We ran DFT (PBE) on a (010) slab of SnBaS2 in P21/c (t_film = 12.0 Å) and found that its conduction band minimum below the vacuum level is 1.95 eV.

When the (110) surface of Lu2Si2O7 in C2/m (15.8 Å film) is calculated with DFT (PBE), the conduction band minimum below the vacuum level is 2.39 eV.